First-principles data

crystal & case & method & remark & E − E(monoclinic film) [meV per formula unit] \\
\hline
ZrO$_{2}$:Al (Pca2₁, 12.5% cation-site substitution, 3.12% of O sites vacant for charge balance) & film constrained in plane to the (001) net of the polar phase, biaxially strained by +2%, own lowest-energy orientation, alloy modeled by one Zr$_{28}$Al$_{4}$O$_{62}$ SQS & r2SCAN+rVV10 & not checked against measurements; the best-oriented polar phase is strongly distorted & 25.3 \\